Computed values

| formula | symmetry | method | calculated smallest valence-to-conduction band gap at the same k-point [eV] |
|---|---|---|---|
| Cu3VS3Te | R3m, rhombohedral | DD-RSH-CAM | 2.300 |